{"compound": "BaFe2TeSe2", "space_group": "Pm", "method": "r2SCAN", "formation energy from the elements [eV atom⁻¹]": -1.00}
{"compound": "MgAl2Se4", "space_group": "R-3m", "method": "r2SCAN+rVV10", "average volume per atom [Å³/atom]": 23.9}
{"compound": "GaCrF6", "space_group": "R-3", "method": "spin-polarised G₀W₀@HSE06", "energy of the lowest unoccupied d state relative to the CBM (G0W0 on HSE06) [eV]": 0.00}
{"compound": "Mg3Cu4Be5", "space_group": "P1", "method": "r2SCAN", "mass density [g cm⁻³]": 4.39, "cohesive energy per atom [eV atom⁻¹]": 3.38, "DOS(E_F) [per eV per atom]": 0.25}